Computed values

Crystal & Symmetry & System & Theory & Remark & Result \\
\hline
HgCd2S2Se & I-4m2 & - & PET-OMAD-S (machine-learned potential) & - & bulk modulus 56 GPa \\
scandium niobium vanadium oxide Sc2NbVO7 & Cm, No. 8 & - & DFT (r2SCAN) & without LO-TO splitting & top optical phonon 878 cm-1 \\
AgBGeO4 & I-4, No. 82 & - & DFT-PBEsol & - & bulk modulus 102 GPa \\
Ti6SiSn2 & P-62m, No. 189 & - & DFT (r2SCAN) & - & energy of formation -0.52 eV/atom \\
InGa3As2N2 & Pm, No. 6 & - & DFT-PBEsol & - & density of states within about 0.4 eV of the Fermi level 0.114 states/eV per atom; highest zone-centre vibration of the computed cell 544.3 cm⁻¹; energy of mixing from InGa3As4 and InGa3N4 in the Pm structure 207.9 meV/atom \\
intermetallic Zr4Cd & I4/mmm, No. 139 & - & hybrid DFT (HSE06) & - & density of states within about 0.2 eV of the Fermi level 0.827 states/eV per atom \\
intermetallic PdAuNiSn & P3m1, No. 156 & in the unit cell of InAuNiSn & DFT-PBEsol & - & computed band gap 0.00 eV \\
Hf4TiS6Se4 & P3m1, No. 156 & - & r²SCAN+D3(BJ)-ATM & - & computed smallest direct gap 0.508 eV \\
MgYAu2Cd2 & P-3m1 & - & DFT-PBEsol & - & energy of formation -0.50 eV/atom \\
In3Al3N5As & P3m1, No. 156 & - & DFT-PBEsol & - & volume 14.5 Å³/atom \\
thallium zinc indium chloride TlZnInCl6 & P312, No. 149 & - & PET-MAD-S 1.6 (machine-learned potential) & - & lowest optical phonon at the zone centre (negative if imaginary) 38.90 cm⁻¹ \\
intermetallic Ru2CuAl3 & P4/mmm, No. 123 & - & OFR2 & - & energy of formation -0.57 eV/atom \\